First-principles data

crystal, system, functional, remark, "segregation energy at the most stable site, relative to a substitutional site in bulk Ru (negative = favorable segregation) [eV]"
niobium impurity at the (10-13)[1-210] symmetric tilt boundary in hexagonal close-packed ruthenium, A = 0.67 nm² per solute, RPBE, the same calculation in r2SCAN missed its lab check, -0.54